Simulation summary

Calculations on gaseous Rh(OAc) (name: (acetato)rhodium) with ωB97M-V//ωB97X-D3(BJ) (remark: a ground state's spin is unsure) yield a proportion of Rh 5s character in the extra electron's orbital in the optimised anion structure of 80 %, a proportion of O 2p character in the extra electron's orbital in the optimised anion structure of 5 %, a proportion of the additional electron's orbital in the relaxed negative ion not described by the free atoms' occupied shells of 14 % and an RMS radius of the excess-electron orbital in the relaxed anion of 2.4 Å.